DFT results

compound & symmetry & system & theory & remark & result \\
\hline
non-crystalline In–Ga–Zn oxide with [In]:[Ga]:[Zn] = 2:1:1 & - & Zn atom (bonded to 4 O at 1.93 to 1.99 Å), defect-free quenched configuration #1 & DFT-r2SCAN & such values missed their lab check; a learned potential made the glass & quadrupole coupling C_Q of ⁶⁷Zn 15.5 MHz; field-gradient asymmetry η 0.55 \\
hydrogenated amorphous SiCN with 39 atomic percent hydrogen (simulated as Si$_{36}$N$_{22}$C$_{28}$H$_{54}$) & - & reaction Si-CH3 + NH3 → Si-NH2 + CH4 of one molecule with one Si-CH3 bond, attack at the Si of one SiN2C2 unit, 1.85 Å bond picked for low final-state energy, leaving C attached to 3 H and 1 Si at 108°, 110° and 114° to this bond & PBE0-D3(BJ) on r2SCAN+rVV10 geometries & barely checked against measurements; the glass is a bond-switching model; probably about 0.2 eV too low, to judge by coupled cluster on molecules & transition-state energy (relative to the free gas and the empty glass) 3.36 eV; activation barrier (from the molecule's lowest state beside the bond) 3.68 eV \\
non-crystalline In–Ga–Zn oxide with [In]:[Ga]:[Zn] = 1:4:1 & - & O atom (bonded to 2 In and 1 Ga at 1.83 to 2.13 Å), defect-free quenched configuration #2 & r2SCAN with semicore states & such values missed their lab check; a learned potential made the glass; the sign means little, as η is near 1 & quadrupole coupling C_Q of ¹⁷O -4.19 MHz \\
reaction MoCp(CO)2(NO)* + H* → Mo(CO)2(NO)* + CpH* on Mo(110) precovered with 11.4 H per nm² & - & A = 1.75 nm² & harmonic transition-state theory on optB88-vdW//rev-vdW-DF2 & the same calculation in rev-vdW-DF2 missed its lab check on clean surfaces' barriers; an adsorbed state may be short-lived; only an estimate, as no saddle converged; may be too fast, as any rise to the separated fragments isn't counted & log10 of the forward rate constant in s⁻¹ (200 °C, per site at unit coverages) -38.4; log10 of the forward rate constant in s⁻¹ (300 °C, per site at unit coverages) -28.9; log10 of the forward rate constant in s⁻¹ (400 °C, per site at unit coverages) -22.3 \\
amorphous In-Zn mixed oxide with a molar In-to-Zn ratio of 1:5 & - & Zn atom (bonded to 4 O at 1.93 to 2.06 Å), defect-free quenched configuration #1 & DFT-r2SCAN & such values missed their lab check; a learned potential made the glass & quadrupole coupling C_Q of ⁶⁷Zn 8.2 MHz; field-gradient asymmetry η 0.43 \\
grain-boundary P in fcc Ir, S11 (113)[1$\bar{1}$0] symmetric tilt boundary & - & 1 solute atom per 0.86 nm² & DFT-PBEsol & only its sign in r2SCAN was checked against measurements & Rice-Wang change in the work of separation per solute atom (negative if embrittling) (solute left where the cleavage finds it) -1.73 eV \\
(0001)-oriented α-Al$_2$O$_3$ with a hydroxylated surface (15.3 bridging OH sites/nm²) & - & band of the Mo-O stretch of O bonded to Mo (one mode per cell) at the reacting site after the step O-H* + MoOCl4 → O-MoOCl3* + HCl, simulation cell of 1.4 nm² & DFT-PBEsol & the product may have lower forms & mean length of the stretching bonds 1.673 Å \\
the reaction TiI3* → TiI2* + I* on Si-terminated TiSi(210) (axes b < c < a) & - & - & harmonic transition-state theory on optB88-vdW//rev-vdW-DF2 & the same calculation in rev-vdW-DF2 missed its lab check on barriers & log10 of the forward rate constant in s⁻¹ (200 °C) 7.3; log10 of the forward rate constant in s⁻¹ (300 °C) 8.3; log10 of the forward rate constant in s⁻¹ (400 °C) 8.9; log10 of the backward rate constant in s⁻¹ (300 °C, per site at unit coverages) 13.0 \\
clean (110)-oriented RuAl surface & - & surface Ru atom (bonded to 6 Al and 4 Ru, and to O and C of the adsorbate; 0.1 Å above the adsorbate-free surface's top heavy atom; one of 2 alike) beside reacted tricarbonyl(2,3-dimethylbutadiene)ruthenium (split into C8H10O2Ru (on Al and Ru) and CO (on Ru)), surface coverage 1.00 nm⁻² & r2SCAN ΔSCF on r2SCAN+rVV10 geometries & its lab check passed, but had no case like this; its calibration, in a metal, may not carry over; other products may be lower & core-level Ru 3d5/2 binding energy (from the Fermi level, calibrated to one measured line) 278.87 eV \\
scandium trialuminide (Al$_3$Sc) & Pm$\bar{3}$m & freestanding 1.02 nm (100) film, 5-atomic-layer slab, Al termination on both surfaces, ordered F overlayer adsorbed on the upper one at a coverage of 6 atoms/nm², 300 K, current ∥ [011] & PBEsol on rescaled r2SCAN geometries & not checked against measurements & ballistic conductance per width (Fermi level shifted by -0.2 eV) 5.72 G₀/nm; ballistic conductance per width (Fermi level shifted by -0.1 eV) 5.27 G₀/nm; ballistic conductance per width (Fermi level shifted by +0.1 eV) 4.64 G₀/nm; ballistic conductance per width (Fermi level shifted by +0.2 eV) 5.87 G₀/nm \\
c-boron nitride & - & Na in an interstitial position, lowest-energy structure on the migration pathway & DFT-PBEsol & not checked against measurements & relaxation volume (charge +1, Fermi level at the valence band top) 13.3 Å³; relaxation volume (charge +1, Fermi level at the conduction band bottom) 13.8 Å³ \\
gaseous Si(NH3) & - & name: amminesilicon & B2GP-PLYP-D3(BJ)//ωB97X-D3(BJ) & not checked against measurements & vertical ionization energy 6.42 eV; adiabatic ionization energy 6.35 eV; adiabatic electron affinity (the anion is in loosely held pieces) 0.54 eV; anion vertical detachment energy (the anion is in loosely held pieces) 1.46 eV \\